First-principles data

With r2SCAN meta-GGA, we obtain for S_i in bcc Mo at the asymmetric Σ75 GB (3 -4 0)/(2 -11 10), 52.2° (number 67 of 93 candidate sites, most stable first, ranked by a machine-learned force field, solute areal density 0.67 nm⁻²) (remark: not checked against measurements) an energy of segregation from the most favorable bulk Mo site (negative for exothermic segregation) of -0.27 eV.